{"formula": "rutile hafnium oxide", "case": "(001)-oriented surface, 4.8 Å film", "xc": "PBEsol", "⟨dNN⟩ [Å]": 1.990, "z_max − z_min of the slab's atomic positions [Å]": 3.082, "separation of the closest pair of atoms [Å]": 1.970}
{"formula": "WGeSi", "sg": "Cmcm", "case": "(010)-oriented surface, 8.1 Å film", "xc": "PBE", "⟨dNN⟩ [Å]": 2.594, "z_max − z_min of the slab's atomic positions [Å]": 7.198, "separation of the closest pair of atoms [Å]": 2.487}
{"formula": "TiNiSi4", "sg": "R-3m", "case": "(11-20)-oriented surface, 7.3 Å film", "xc": "PBEsol", "⟨dNN⟩ [Å]": 2.321, "z_max − z_min of the slab's atomic positions [Å]": 5.523, "separation of the closest pair of atoms [Å]": 2.259}
{"formula": "PtCu2", "sg": "C2/m", "case": "(100) surface, 15.8 Å film", "xc": "PBE", "⟨dNN⟩ [Å]": 2.581, "z_max − z_min of the slab's atomic positions [Å]": 14.39, "separation of the closest pair of atoms [Å]": 2.543}
{"formula": "NaGaSe2", "sg": "I4/mcm", "case": "(101) surface, 9.9 Å film", "xc": "PBE", "⟨dNN⟩ [Å]": 2.542, "z_max − z_min of the slab's atomic positions [Å]": 8.889, "separation of the closest pair of atoms [Å]": 2.281}
{"formula": "Au9HgSn2", "sg": "C2", "case": "(100) surface, 4.4 Å film", "xc": "PBE", "⟨dNN⟩ [Å]": 2.734, "z_max − z_min of the slab's atomic positions [Å]": 3.030, "separation of the closest pair of atoms [Å]": 2.726}
{"formula": "Ta3CN2", "sg": "Amm2", "case": "(010)-oriented surface, 18.3 Å film", "xc": "PBEsol", "⟨dNN⟩ [Å]": 2.060, "z_max − z_min of the slab's atomic positions [Å]": 17.32, "separation of the closest pair of atoms [Å]": 1.968}
{"formula": "rubidium sulfide", "case": "(111)-oriented film, about 9 Å thick, with Cs for the outermost Rb", "xc": "PBE", "⟨dNN⟩ [Å]": 3.417, "thickness between the outermost atoms [Å]": 7.247, "nearest-neighbour separation between a substitutional atom and the host film [Å]": 3.470}
{"formula": "ordered Hf0.8Zr0.2S2", "sg": "C2/m", "case": "atomically thin sheet, 1 layer", "xc": "PBE+D3(BJ)", "⟨dNN⟩ [Å]": 2.547, "thickness between the outermost atoms [Å]": 2.925, "unit-cell parameter a [Å]": 3.627, "lattice parameter b [Å]": 31.36}
{"formula": "rock-salt lithium chloride", "case": "(001)-oriented surface, 10.1 Å film", "xc": "PBEsol", "remark": "doubtful", "⟨dNN⟩ [Å]": 2.486, "separation of the closest pair of atoms [Å]": 2.439}
{"formula": "titanium monoboride", "sg": "Pnma", "case": "(001)-oriented surface, 4.5 Å film", "xc": "LDA", "⟨dNN⟩ [Å]": 1.943, "z_max − z_min of the slab's atomic positions [Å]": 3.278, "separation of the closest pair of atoms [Å]": 1.733}
{"formula": "monoclinic indium monoselenide", "case": "atomically thin sheet, 1 layer", "xc": "r2SCAN+D3(BJ)", "⟨dNN⟩ [Å]": 2.651, "thickness between the outermost atoms [Å]": 3.377, "unit-cell parameter a [Å]": 4.037, "lattice parameter b [Å]": 11.08}
{"formula": "TiAl2", "sg": "Cmmm", "case": "(100) surface, 11.8 Å film", "xc": "PBE", "⟨dNN⟩ [Å]": 2.749, "z_max − z_min of the slab's atomic positions [Å]": 10.03, "separation of the closest pair of atoms [Å]": 2.721}
{"formula": "CdZn2O3", "sg": "C2", "case": "(100)-oriented surface, 10.2 Å film", "xc": "PBE", "⟨dNN⟩ [Å]": 1.992, "z_max − z_min of the slab's atomic positions [Å]": 8.495, "separation of the closest pair of atoms [Å]": 1.884}
{"formula": "Ga3Al3As3Bi2Sb", "sg": "Cm", "case": "(010)-oriented surface, 12.8 Å film", "xc": "PBE", "⟨dNN⟩ [Å]": 2.551, "z_max − z_min of the slab's atomic positions [Å]": 11.81, "separation of the closest pair of atoms [Å]": 2.481}
{"formula": "ZrAgZnC2", "sg": "I-4m2", "case": "(100)-oriented surface, 6.1 Å film", "xc": "PBE", "⟨dNN⟩ [Å]": 2.030, "z_max − z_min of the slab's atomic positions [Å]": 4.516, "separation of the closest pair of atoms [Å]": 1.720}